Calculated properties

Crystal; Symmetry; Case; Method; Result
ScZr3Sn2; P-4m2; Si substituting for Sn, 1 in 8; r2SCAN; density of states N(E) averaged over approximately EF ± 0.4 eV 0.805 states/eV per atom
CoCuIn₂; No. 191; neutral In_{Co} defect, supercell of 36 atoms; r2SCAN; "density of states N(E) averaged over approximately EF ± 0.4 eV 0.375 states/eV per atom; spin polarization near the Fermi level -20.91 %; cell spin magnetic moment 11.19 Bohr magnetons; largest local spin magnetic moment μ_spin 1.612 Bohr magnetons"